Calculated properties

TASK gives H-decorated Pt_Si near the interface of SiO₂ on Si(001), interface model 3 (3.4 Å on the silicon side of interface no. 1) (remark: one site in one model; the passivant doesn't stay bonded at the defect; not checked against measurements) a transition level above valence band of Si (+1/0) of 0.06 eV and a transition level above valence band of Si (0/-1) of 0.35 eV.